formula, symmetry, system, functional, "calculated direct gap E_g,dir [eV]", expt.
wurtzite SiC, -, -, PBE0@PBE, 5.728, "SiC (3C, F-43m): smallest direct gap = 6.0 eV (298 K)"
Ca2HfZrO6, Fm-3m, on the lattice of Pb2HfZrO6, HSEsol, 4.929, -